With GGA-PBEsol, we obtain for the (110) face of RbAuC<sub>2</sub> (rubidium gold carbide) [No. 123] (film thickness 9.5 Å) an ionization energy of 4.70 eV. With LDA, we obtain for a neutral interstitial oxygen atom in intermetallic NiCu<sub>5</sub>In<sub>2</sub> [No. 123] (32-atom supercell) a DOS within ~0.4 eV of E<sub>F</sub> of 0.370 states/eV per atom.